First-principles data

the L12 Al3Sc(111) / 7 atomic planes of Ti-terminated rock-salt TiN(111) / L12 Al3Sc(111) junction, listed from the bottom up, matched at 1:4:1 surface cells, strained by up to 2.3%, close-packed rows parallel, the two leads aligned by LAK + Landauer transport (remark: the same calculation in r2SCAN missed its lab check on sharp joins of pure metals; an idealized interface) → specific resistance 8.95 fΩ m², mean electron reflection probability 82.8 %, Landauer conductance per area 0.09255 ×10¹⁵ S/m²
otherwise H-passivated Si(111) surface, reaction SiH3Cl(g) → SiH2Cl* + H* (dissociative adsorption) at two neighbouring top atoms (bare Si and bare Si), periodic surface cell, 1.15 nm² by transition-state theory on HSE06-D3(BJ)//r2SCAN+rVV10 (remark: r2SCAN+rVV10 missed its lab check on barriers) → log10 of the rate of crossing the barrier in s⁻¹ (from the gas at 1 Torr, per free site, 400 °C) 4.6, log10 of the rate of crossing the barrier in s⁻¹ (from the gas at 1 Torr, per free site, 600 °C) 4.2, log10 of the rate of crossing the barrier in s⁻¹ (from the gas at 1 Torr, per free site, 800 °C) 4.0, log10 of the rate of crossing the barrier in s⁻¹ (from the gas at 1 Torr, per free site, 1000 °C) 3.9, log10 of the rate constant of crossing the barrier in s⁻¹ (from the adsorbed state, 400 °C) 11.4, log10 of the rate constant of crossing the barrier in s⁻¹ (from the adsorbed state, 600 °C) 11.5
normal As–As bond in the vicinity of the In₀.₅Ga₀.₅As(001)/Al₂O₃ interface (In₀.₅Ga₀.₅As with As termination), 1.2 Å into the In0.5Ga0.5As from interface 2, the lower As-terminated (001) face of In0.5Ga0.5As against Al2O3, total charge 0, reaction: As-As + H2 → As-H + H-As by HISS (remark: one path at one site in one model; a higher saddle may be missing; more than one step, with one saddle converged; not checked against measurements) → forward barrier 0.76 eV, reverse barrier 0.99 eV
gas-phase reaction TiCl3(OtBu) → TiCl3 + OtBu by a collision-limit estimate on ωB97M-V//PBE0-D3(BJ) (remark: not checked against measurements; unsure, as CCSD(T) disagrees) → log10 of an upper bound on the high-pressure rate constant in s⁻¹ (200 °C) -23.8, log10 of an upper bound on the high-pressure rate constant in s⁻¹ (300 °C) -16.3, log10 of an upper bound on the high-pressure rate constant in s⁻¹ (400 °C) -11.1
aqueous cleavage of the Si-O bond of Si(CH3)3-OSiH3 (a cluster model of a low-k organosilicate) by HF with acetic acid, 1 M pre-complexed etchant, +3 explicit H2O, direct reaction, no adduct formed by ωB97M-V/SMD//B3LYP-D4 (remark: this method missed its lab check; the change with temperature is unreliable) → Gibbs energy barrier at 80 °C (largest rise from the reactants or any minimum reached first) 102.4 kJ/mol, log10 of the Eyring rate per bond in s⁻¹ (80 °C, 1 mol/L of preassociated etchant) -2.3
surface reaction MoOCl₄(ads) + SiCl₃(ads) → MoOCl₃(ads) + SiCl₄(ads) on Si-terminated tetragonal MoSi₂(112) by harmonic transition-state theory on rev-vdW-DF2 (remark: this method missed its lab check on barriers; a lower path, on which other bonds change too, may exist; a much lower path may exist; further bonds break past the saddle) → log10 of the backward rate constant in s⁻¹ (300 °C, per site at unit coverages) -2.4
solid Hf(mmp)2(OtBu)2, molecular crystal, space group P212121, 4 formula units per primitive cell, an ordered model of a disordered crystal by r2SCAN-D4//rev-vdW-DF2 (remark: the same calculation in rev-vdW-DF2 missed its lab check on differences between like compounds) → static sublimation energy (no vibrations) 112.9 kJ/mol, sublimation enthalpy at 298 K (estimated as the static energy minus 2RT) 108.0 kJ/mol, D4 dispersion part of the static sublimation energy 77.2 kJ/mol
amorphous form of InGaZnO₄, O atom (neighbours Ga at 1.77 Å (which has 3 O), Ga at 1.88 Å (5 O), Zn at 2.00 Å (4 O); 3.02 Å from the defect) at an O vacancy (charge +1; the missing O was bonded to 2 Ga and 1 Zn; nearest metals Ga at 1.8 Å, Ga at 1.8 Å, Zn at 2.4 Å, Ga at 3.9 Å and In at 3.9 Å) by HSE06 on r2SCAN geometries (remark: a learned potential made the glass; this form is never the stable one in HSE06) → net s spin on the atom (in its PAW sphere) 0.003 electrons, net p spin on the atom (in its PAW sphere) 0.062 electrons
Ca-doped rutile TiO₂ with 1 Ca replacing Ti and 1 O vacancy per 16 formula units, lowest arrangement found, stress-free, space group Fmm2, the ideal rutile cell's axes a ≤ b, single domain at 0 K and fixed strain by r2SCAN+rVV10 with PBEsol's Born charges and ε∞ (remark: this method missed its lab check; the rutile cell can't hold a distortion that may lower it; undoped rutile TiO2 comes out much too soft) → mean static permittivity 128, static permittivity along a 97.2, static permittivity along b 97.2, static permittivity along c 190
O vacancy near the amorphous HfO₂/amorphous In₃GaZn₂O₈ interface, 6.4 Å into the amorphous In3GaZn2O8 from interface 1, total charge +2, reaction: H in the O vacancy + H on a nearby anion → the vacancy + H2 by HISS + transition-state theory with a kT/h prefactor (remark: one path at one site in one model; the reactants have a lower arrangement; not checked against measurements) → log10 of the zero-point-corrected forward rate per second (at 125 °C) -0.8, log10 of the zero-point-corrected forward rate per second (at 400 °C) 5.0
bare (110)-oriented molybdenum surface, ordered monolayer of the sulfonic acid C4H10O3S (R-SO3H → RSO3* + ½ H2, R = butyl), 3.58 × 10¹⁴ molecules/cm², 1 per cell by rev-vdW-DF2 → number of gauche bonds in the tails 0 per cell, mean number of bonds to the surface 3 per molecule, mean bond length from the molecule's O to the surface's Mo 2.26 Å
gas-phase reaction In(dmamp)3 → In(dmamp)2 + dmamp, dmamp: 1-dimethylamino-2-methyl-2-propoxo by a collision-limit estimate on ωB97M-V//PBE0-D3(BJ) (remark: not checked against measurements) → log10 of an upper bound on the high-pressure rate constant in s⁻¹ (200 °C) -17.5, log10 of an upper bound on the high-pressure rate constant in s⁻¹ (300 °C) -10.4, log10 of an upper bound on the high-pressure rate constant in s⁻¹ (400 °C) -5.5
non-crystalline Ga-Zn oxide of metal composition Ga:Zn = 5:1, Ga atom (bonded to 4 O; 2.79 Å from the defect) at interstitial H (charge +1; as a hydroxyl; nearest metals Ga at 2.3 Å, Ga at 2.4 Å, Zn at 2.4 Å, Ga at 2.7 Å and Ga at 2.8 Å) by LAK on r2SCAN geometries (remark: such values missed their lab check; a learned potential made the glass; the sign means little, as η is near 1) → quadrupole coupling C_Q of ⁷¹Ga -19.6 MHz
the gas-phase dissociative ionization e⁻ + SnH3(NiPr2) → SnH3⁺ + NiPr2 + 2 e⁻ by PBE0-D3(BJ)//ωB97X-D3(BJ) (remark: not checked against measurements) → thermochemical threshold energy at 0 K 9.99 eV
diamond-structure Ge (Fd-3m) in which In replaces 1.85% of the atoms (N_In = 8.1×10²⁰ cm⁻³), periodically doped with neutral impurities, r2SCAN cell parameters from before doping, excluding SOC, CB edge read at the L point by LAK on r2SCAN geometries (remark: the same calculation in HSE06 missed its lab check) → rise of the absorption edge 0.528 eV, optical effective mass of the holes 0.306 m_e, unscreened plasma energy 1.91 eV
amorphous SiO₂ sandwiched between TaN(001) electrodes with 4.0 additional O atoms/nm², N atom (bonded to 6 Ta at 1.98 to 2.79 Å; 1.6 Å into the electrode from the electrode's outer plane) in a stack by PBEsol ΔSCF on r2SCAN geometries (remark: atoms' shifts narrowly missed their lab check; one small model of the interface) → core-level N 1s binding energy (from the Fermi level, calibrated to one measured line) 397.85 eV, core-level N 1s binding-energy shift (relative to the mean line inside the electrode) -0.47 eV, initial-state part of the N 1s shift (relative to the mean line inside the electrode) -0.62 eV, final-state (screening) part of the N 1s shift (relative to the mean line inside the electrode) 0.15 eV
H/Al₀.₂₅Ga₀.₇₅N(0001), with the reaction site excluded from the H coverage, reaction CH3* + H* → CH4(g) (recombinative desorption) at two neighbouring top atoms (Ga-CH3 and Ga-H), H coverage of 3/4 monolayer, surface supercell of 1.04 nm² by r2SCAN+rVV10 (remark: one random arrangement of the alloy) → zero-point correction to the activation barrier -0.08 eV, zero-point correction to the reaction energy (to the separated products) 0.01 eV
corundum (alumina), migration of the Br interstitial, path: the lowest for long-range travel, charge -1 by PBEsol (remark: not checked against measurements) → migration barrier 1.29 eV, migration volume (positive if pressure raises the barrier) -1.7 Å³, slope of the migration barrier with tensile biaxial strain in the (001) plane 62 meV/%, slope of the migration barrier with tensile strain under uniaxial stress along [100] (minimum over orientations) -4 meV/%, slope of the migration barrier with tensile strain under uniaxial stress along [100] (maximum over orientations) 58 meV/%
an adatom of In on free-standing monolayer 2H-WSe2 by HSE06 (remark: the spin is unsure; such sites, shapes and spins missed their lab check) → net spin moment (charge -1) 0.0 μB
Pd + Ag system (two neutral atoms in free space), lowest electronic state identified by scalar-relativistic r2SCAN → highest occupied orbital energy (1.4 Å apart) -4.17 eV, highest occupied orbital energy (1.5 Å apart) -4.27 eV, highest occupied orbital energy (1.6 Å apart) -4.59 eV, highest occupied orbital energy (1.8 Å apart) -5.32 eV, highest occupied orbital energy (2 Å apart) -5.44 eV, highest occupied orbital energy (2.2 Å apart) -5.17 eV
Sn-doped polar orthorhombic HfO₂ (Pca2₁) with Sn on 6.25% of cation sites, (111) film, -2% epitaxial strain, one Hf₃₀Sn₂O₆₄ SQS supercell by r2SCAN+rVV10 → mean Born effective charge of Sn 4.57 e, mean Born effective charge of Hf 5.20 e, mean Born effective charge of O -2.58 e
Si-Ge bond breaking by HF(aq) in SiGe modeled as a SiH₂(OH)-Ge(SiH₃)₃ cluster, explicit solvation by 3 further H2O, 1 mol dm⁻³ etchant, by an associative mechanism by ωB97M-V/SMD//B3LYP-D4 (remark: this method missed its lab check) → electronic energy of the reactant complex relative to the separated reactants -35.7 kJ/mol, electronic energy of the first transition state relative to the separated reactants (Si-F forms and 2 H transfers) -10.7 kJ/mol, electronic energy of the first intermediate relative to the separated reactants (adduct) -19.4 kJ/mol, electronic energy of the second intermediate relative to the separated reactants (with the bond broken and a new group on the center) -31.6 kJ/mol, electronic energy of the third transition state relative to the separated reactants (H transfer) -21.9 kJ/mol, electronic energy of the product complex relative to the separated reactants -123.9 kJ/mol
gaseous AsBr3, name: arsenic tribromide by CCSD(T)//ωB97X-D3(BJ) → vertical ionization energy 10.06 eV
gas-phase abstraction from SiH₂I₂ by atomic hydrogen to form SiHI₂ and H₂ by transition-state theory with Eckart tunneling on ωB97M-V//ωB97X-D3(BJ) → log10 of the reaction probability per collision (100 °C, high-pressure limit) -3.2, log10 of the reaction probability per collision (200 °C, high-pressure limit) -2.8, log10 of the reaction probability per collision (300 °C, high-pressure limit) -2.6, log10 of the reaction probability per collision (400 °C, high-pressure limit) -2.4
Ti-doped monoclinic ZrO₂ (P21/c) with 6.25% of cation sites substituted, on a (001) polar-phase template at -3% epitaxial strain, in its own energetically favored orientation, one Zr₃₀Ti₂O₆₄ quasirandom configuration by r2SCAN+rVV10 (remark: not checked against measurements) → shortest edge of the pseudocubic cell 4.889 Å, middle edge of the pseudocubic cell 5.106 Å, longest edge of the pseudocubic cell 5.387 Å
SiFI₃ on the Si-terminated (111) surface of C54-phase TiSi₂ by RPBE//rev-vdW-DF2 (remark: the same calculation in rev-vdW-DF2 missed its lab check) → adsorption energy (negative if bound) 0.43 eV, formation energy (against HF(g), SiH4(g), HI(g) and H2(g)) -2.38 eV
β-Ga₂O₃ film (C2/m phase, (100) orientation, free-standing, 6 cation layers), indexed on a 12.2 × 3.0 × 5.8 Å cell, 2×1 cell, with 1 × (O replaced by 2 Cl) on each face per 35 Å² cell by LDA on r2SCAN+rVV10 geometries (remark: not checked against measurements) → surface energy (mean of both faces, relative to the crystal and free HCl and H2O at 0 K) 0.47 J/m2, energy relative to the bulk β (C2/m) phase and free HCl and H2O at 0 K 86.6 meV per cation, energy change from the bare film (per O replaced by 2 Cl, taking up HCl and giving off H2O, negative if favorable) -0.669 eV, magnitude of the difference between its faces' vacuum levels 0.00 eV
(001) CuCl₂, ligand transfer Cl* + Al(CH3)3 → CH3* + AlCl(CH3)2, which hands CH3 to a top Cu atom (originally bonded to 4 Cl), 1.67 nm^2 surface supercell by transition-state theory on RPBE//r2SCAN+rVV10 (remark: r2SCAN+rVV10 missed its lab check on barriers; a higher saddle may lie on the way; a lower magnetic state may exist; a lower path may exist; a spin crossing wasn't calculated; its electronic state is in doubt) → log10 of the rate of crossing the barrier in s⁻¹ (from the gas at 1 Torr, per free site, 150 °C) -10.0, log10 of the rate of crossing the barrier in s⁻¹ (from the gas at 1 Torr, per free site, 250 °C) -8.0, log10 of the rate of crossing the barrier in s⁻¹ (from the gas at 1 Torr, per free site, 350 °C) -6.6
the aqueous cleavage of the Si-O bond of Si(NH2)(OH)2-OSiH3 (a cluster model of silicon oxynitride) by HF, 3 further explicit waters, etchant at 1 mol/L, associative path by ωB97M-V/SMD//B3LYP-D4 (remark: this method missed its lab check) → electronic energy of the reactant complex relative to the separated reactants -63.1 kJ/mol, electronic energy of the first transition state relative to the separated reactants (Si-F forms) -56.3 kJ/mol, electronic energy of the first intermediate relative to the separated reactants (adduct) -115.5 kJ/mol, electronic energy of the second transition state relative to the separated reactants (Si-O forms) -70.7 kJ/mol, electronic energy of the second intermediate relative to the separated reactants (adduct) -83.2 kJ/mol, electronic energy of the third transition state relative to the separated reactants (3 H transfers) -40.5 kJ/mol
NH₂ adlayer on Si-terminated CoSi₂(111), cell cross-section 1.12 nm^2 by optB88-vdW//rev-vdW-DF2 (remark: not checked against measurements; the surface itself rearranges) → mean formation energy per adsorbate (9.9 per nm², against NH3(g) and H2(g)) -0.65 eV, mean formation energy per adsorbate (11.7 per nm², against NH3(g) and H2(g)) -0.60 eV, mean formation energy per adsorbate (12.6 per nm², against NH3(g) and H2(g)) -0.50 eV, mean formation energy per adsorbate (16.1 per nm², against NH3(g) and H2(g)) -0.05 eV
monolayer of GeSe isostructural with SnS, at -2% strain along the zigzag axis with the other axis held, in a form with the polar displacement turned along the zigzag axis, on the polar form's lattice by r2SCAN (remark: not checked against measurements; the gap closes away from the polar form, so it's sensitive to the k-mesh) → energy relative to the polar form 740.67 meV per 4-atom cell
gaseous PdBr2, name: palladium dibromide by ωB97M-V//ωB97X-D3(BJ) → electronic energy of the triplet relative to the singlet 0.15 eV